DFT results

When CH3CH(CH3)OH* dissociation to CH3CH(CH2)OH* + H* on CH2CHCH2/Rh(111) with 3.0 CH2CHCH2 species/nm² (supercell area of 1.01 nm²) is calculated with r2SCAN+rVV10//rev-vdW-DF2 (remark: the same calculation in rev-vdW-DF2 missed its lab check on clean surfaces' barriers; any barrier to entering the layer is left out; the slab's lower magnetic state isn't used), the transition-state level on the energy profile, with the gas-phase reactant as zero is -0.02 eV.